Calculated properties

Si dangling bond (backed by three C) with Sb in place of the Si near the interface of nitrided SiO2 on the polar faces of 4H-SiC, 0.7 Å deep on the 4H-SiC side of interface 1, nitrided SiO2/Si-face 4H-SiC(0001); HSE06 (remark: one site in one model; not checked against measurements); passivation reaction energy (negative if exothermic) exchanging atoms with rhombohedral Sb and Si (Fermi level at mid-gap of 4H-SiC) 0.46 eV
a Si dangling bond (backed by two Si and one O) with Sb in place of the Si near the interface of La-doped HfO2/SiO2 on Si(001), 0.4 Å into the Si from interface 4, the lower (001) face of Si against SiO2; r²SCAN (remark: one site in one model; not checked against measurements); passivation reaction energy (negative if exothermic) exchanging atoms with rhombohedral Sb and Si (Fermi level at mid-gap of Si) -0.16 eV